First-principles data

| Compound | Space group | Case | Method | Remark | Result |
|---|---|---|---|---|---|
| LaSi2TaO8 | I-4 | Si_i× center, 24-atom cell | LDA | - | net μ_spin per cell 0.003 μ_B |
| HfTi2VO8 | Cm | S_O center (site 2 of 8), 1 in 32 | r2SCAN | - | net μ_spin per cell 4 μ_B; largest atomic spin magnetic moment 0.807 μ_B |
| InGaS3 | P61 | Nb_In center, 1 in 6 | r2SCAN | - | net μ_spin per cell 2 μ_B; largest atomic spin magnetic moment 1.225 μ_B |
| Rb2KRhCl6 | P-3m1 | Te_Cl center, 1 in 18 | rev-vdW-DF2 | - | net μ_spin per cell 1 μ_B; largest atomic spin magnetic moment 0.387 μ_B |
| In2Al2P3As | R3m | S_As center (next to 3 Al and 1 In), 1 in 6 | HSE06 | doubtful | net μ_spin per cell 1 μ_B |
| MgSc2HfO6 | R3 | In_Hf center, 1 in 4 | PBEsol | - | net μ_spin per cell 0.999 μ_B; largest atomic spin magnetic moment 0.098 μ_B |
| Na2MgZrSe4 | P2/m | Vac_Mg× center, 32-atom cell | BEEF-vdW | doubtful | net μ_spin per cell 0.148 μ_B; largest atomic spin magnetic moment 0.018 μ_B |
| MgLa2SnO6 | R-3 | Hf substituting for La, 1 in 6 | rSCAN | - | net μ_spin per cell 1 μ_B; largest atomic spin magnetic moment 0.354 μ_B |
| Cs2NaTlF6 | Fm-3m | Si_Tl center, 1 in 4 | LDA | doubtful | net μ_spin per cell 0.005 μ_B; largest atomic spin magnetic moment 0.000 μ_B |
| SrVSi2O7 | Cmcm | N_O center (site 4 of 4), 1 in 28 | r2SCAN | - | net μ_spin per cell 3 μ_B; largest atomic spin magnetic moment 0.782 μ_B |
| CsRbAg2ZrTe4 | P2 | neutral Ag-on-Zr antisite, 36-atom cell | LDA | doubtful | net μ_spin per cell 0.003 μ_B; largest atomic spin magnetic moment 0.001 μ_B |
| AgAlSe2O8 | C2/m | Zn_Al center, 1 in 4 | LDA | - | net μ_spin per cell 0.998 μ_B; largest atomic spin magnetic moment 0.168 μ_B |
| Zn2InAl3O8 | P1 | Ti_Al center (site 3 of 3), 1 in 6 | r2SCAN | doubtful: the moment doesn't fit the electron count, so bands are partly filled on this k-mesh | net μ_spin per cell 0.695 μ_B; largest atomic spin magnetic moment 0.581 μ_B |
| KPO2F2 | Pnma | Ge_P center, 1 in 4 | PBEsol+D3(BJ) | - | net μ_spin per cell 1 μ_B; largest atomic spin magnetic moment 0.514 μ_B |
| CsAuS | Cmcm | P_S center, 1 in 8 | PBEsol | - | net μ_spin per cell 1 μ_B; largest atomic spin magnetic moment 0.310 μ_B |
| RbHSeO4 | P1 | F substituting for O (site 5 of 12), 4.17% F | PBEsol | - | net μ_spin per cell 1 μ_B; largest atomic spin magnetic moment 0.229 μ_B |